First-principles data

* monoclinic Rb<sub>2</sub>MnNp<sub>2</sub>Te<sub>6</sub> (C2/m): r2SCAN+rVV10 rubidium 4p occupation number per atom 6.0, occupied Rb 4p band center relative to the Fermi level -11.56 eV, manganese 3d occupation number per atom 5.4, occupied Mn 3d band center relative to the Fermi level -3.36 eV, neptunium 6d occupation number per atom 2.2, neptunium 5f occupation number per atom 4.1
* monoclinic C<sub>3</sub>H<sub>6</sub>N<sub>4</sub>O<sub>3</sub> (C2/c): r2SCAN+rVV10 effective mass of electrons along the crystallographic b axis 4.0 m0, electron mass in a direction 11° away from the perpendicular to the b–c plane 5.4 m0, effective electron mass at 11° to the c direction 15 m0
* monoclinic Co<sub>2</sub>P<sub>5</sub>O<sub>16</sub> (P2/c): r2SCAN+U electron effective mass m* 20.00 m0
* triclinic C<sub>4</sub>H<sub>7</sub>N<sub>5</sub>O (P-1): r2SCAN+rVV10 carbon 2p occupation number per atom 2.2, occupied C 2p band center relative to the valence band maximum -6.20 eV, hydrogen 1s occupation number per atom 0.5, occupied H 1s band center relative to the valence band maximum -6.88 eV, oxygen 2p occupation number per atom 4.6, occupied O 2p band center relative to the valence band maximum -4.12 eV
* Ba2PtAg (Amm2): r²SCAN density of states at the Fermi energy 0.59 per eV per atom
* orthorhombic TiAgAl (Cmcm): r²SCAN volume-normalised absorption cross-section of a small spherical particle in water over 400–700 nm 14 μm²/μm³, volume-normalised absorption cross-section of a small spherical particle in water over 700–1350 nm 4.9 μm²/μm³
* triclinic C<sub>16</sub>H<sub>16</sub>CoN<sub>2</sub>O<sub>4</sub> (P-1): r2SCAN+rVV10 electron effective mass m* 2.30 m0
* hexagonal BaPt<sub>2</sub>Cu<sub>3</sub> (P6/mmm): r²SCAN bare conduction-electron plasma energy E<sub>p</sub> 4.68 eV, minimum unscreened plasma energy over polarizations 4.16 eV, lowest plasmon energy 6.63 eV, negative of the ratio of the real to the imaginary part of the permittivity at 633 nm 0.07, solar-weighted absorptance of an optically thick sample 43 %, luminous transmittance of a 10 nm thick film 29 %
* monoclinic NaVCl<sub>2</sub>F<sub>4</sub> (C2/m): r2SCAN shifted to the HSE06 gap long-wavelength refractive index 1.83, high-frequency dielectric constant 3.34, refractive index at 589 nm 2.07, static electronic birefringence 0.538, double refraction for 589 nm light 0.943, optical absorption edge at 1 μm⁻¹ (direct transitions only) 2.63 eV
* monoclinic KTl<sub>2</sub>VF<sub>6</sub> (P2<sub>1</sub>/c): r2SCAN+U formation energy -2.71 eV atom⁻¹
* Rb2U2HfSe6 (C2/m): r2SCAN+rVV10 shortest Hf–Se distance 2.71 angstrom, shortest U–Se distance 2.92 angstrom, shortest Rb–Se distance 3.39 angstrom
* orthorhombic TaTe<sub>3</sub> (Cmcm): r2SCAN+rVV10 cell volume per atom 26.9 Å³ per atom
* Co8Cu (I4/mmm): r²SCAN mean Co Bader volume 10.9 Å3, mean Cu Bader volume 11.1 Å3
* orthorhombic MoAl<sub>6</sub> (Cmcm): r²SCAN ρλ along the worst axis 28.8 ×10⁻¹⁶ Ω m²
* cubic Y<sub>4</sub>Ir<sub>7</sub>Ga<sub>6</sub> (Im-3m): r²SCAN bulk modulus 157 GPa
* C19H15OP (P-1): r2SCAN+rVV10 mean net atomic charge of C from Bader analysis -0.08 e, mean net atomic charge of H from Bader analysis 0.06 e, mean net atomic charge of P from Bader analysis 1.72 e, mean net atomic charge of O from Bader analysis -1.18 e